compound; system; method; remark; initial-state O 1s binding-energy shift (relative to its element's mean in the defect-free film) [eV]; initial-state O 1s binding-energy shift (relative to the same atom without the defect) [eV]
amorphous InGaZnO4 (a-InGaZnO4); "O atom (bonded to 2 In and 1 Ga; 2.82 Å from the defect) at an O vacancy (charge 0; the missing O was bonded to 3 In and 1 Zn; nearest metals In at 1.5 Å, In at 2.0 Å, In at 2.4 Å, Zn at 2.5 Å and Zn at 3.1 Å)"; r²SCAN; "not checked against measurements; a learned potential made the glass; with the core hole its sign may differ"; -0.03; 0.14
amorphous 1:1:2 indium-gallium-zinc oxide; "O atom (bonded to 1 Ga and 3 Zn; 3.93 Å from the defect) at interstitial H (charge -1; as H on metal; nearest metals Zn at 1.7 Å, In at 1.9 Å, Zn at 2.3 Å, Zn at 2.9 Å and Ga at 3.1 Å)"; r²SCAN; "not checked against measurements; a learned potential made the glass; usually not the lowest form at this charge; includes a lasting rearrangement of the glass; without the cell's charged background, about 0.2 eV higher per unit of positive charge; with the core hole its sign may differ"; 0.35; 0.00
amorphous 2:1:1 indium-gallium-zinc oxide; "O atom (neighbours Zn at 1.96 Å (which has 4 O), Zn at 2.23 Å (5 O), In at 2.24 Å (4 O), In at 2.28 Å (6 O); 2.89 Å from the defect) at an O vacancy holding one H (charge +1; as H on metal; the missing O was bonded to 2 In and 1 Ga; nearest metals In at 2.1 Å, In at 2.4 Å, Zn at 2.6 Å, Ga at 2.7 Å and Zn at 3.1 Å)"; r²SCAN; "not checked against measurements; a learned potential made the glass; without the cell's charged background, about 0.2 eV higher per unit of positive charge; with the core hole its sign may differ"; 0.45; 0.23
amorphous 1:2:1 indium-gallium-zinc oxide; "O atom (bonded to 2 Ga; 3.09 Å from the defect) at an O vacancy (charge 0; the missing O was bonded to 3 Ga; nearest metals Ga at 1.6 Å, Ga at 1.6 Å, Ga at 2.4 Å, Ga at 3.2 Å and Zn at 3.4 Å)"; r²SCAN; "not checked against measurements; a learned potential made the glass; with the core hole its sign may differ"; -0.77; -0.23